First-principles data

At the r²SCAN level, Cs3GdF6 (#87) shows a mean atomic volume of 24.1 Å³ per atom.
According to r²SCAN, MoNi (#63) has a mean atomic volume of 12.9 Å³ per atom.
According to r²SCAN, TlIr(SO4)2 (#147) has a mean atomic volume of 13.9 Å³ per atom.
According to r²SCAN, BaMg2Au2 (#139) has a mean atomic volume of 25.2 Å³ per atom.